| Crystal | Symmetry | Case | Theory | Result |
|---|---|---|---|---|
| Ti2Pd2Sn | #166 | (0001) facet, 4.7 Å film | r2SCAN | electronic density of states near the Fermi level (within about 0.2 eV) 0.563 states/eV per atom; spin polarization near the Fermi level 51.27 %; max. atomic spin moment m_s 0.622 μB |
| Ta4Nb4Mo | #139 | (100) facet, 9.8 Å film | r2SCAN | surface energy per unit area 2.66 J/m² |
| Pd3InSn | C2/m | (100) surface, 19.4 Å film | SevenNet-0 (machine-learned potential) | surface energy per unit area 0.71 J/m² |
| YPdAl | Pnma | - | r2SCAN+D3(BJ)-ATM | electronic density of states near the Fermi level (within about 0.4 eV) 0.478 states/eV per atom |